## clean Ru(0001) surface, reaction Ru(EtCp)2 → C14H17Ru* + H* (by C-H scission; Ru(EtCp)2 = bis(ethylcyclopentadienyl)ruthenium) at a full inhibitor layer of phenylphosphonic acid (bound by PhPO3H2 → PC6H6O3* + ½ H2; 1.9 per nm²), less one molecule per cell,, in-plane cell area 1.57 nm²
r²SCAN+rVV10 results
Bader charge of the reacting Ru atom at the transition state: 0.08 e
Bader charge of the reacting C atom at the transition state: -0.30 e
Bader charge of the reacting H atom at the transition state: 0.01 e